First-principles data

(012) pyroxene-type BiGaO3 surface
functional: DFT-r2SCAN
surface energy σ: 0.7 J/m^2

monoclinic Ge1 S3 Si1 (space group P21/c)
functional: r2SCAN+rVV10
formation energy: -0.5 eV/atom

hexagonal Na2 S1 Se1 (space group P-6m2)
functional: r2SCAN+rVV10
net magnetic moment μ: 0.0 μ_B/atom

trigonal Co31 Cu6 Ge2 Pt9 (space group P3m1)
functional: DFT-r2SCAN
density ρ: 11.88 g/cc
E_hull (compound itself excluded from the hull): 51 meV atom⁻¹
cohesive energy per atom: 4.83 eV/atom
N(EF): 0.53 per eV per atom